Calculated properties

formula, space group, functional, remark, mixing energy relative to Au and W in the Im-3m structure [meV/atom]
WAu, Pm-3m, WC, doubtful: it includes the strain energy of another functional's geometry, 746.8
WAu3, No. 225, GGA-PBE, doubtful: the cell and its end members may not have kept one structure, 513.9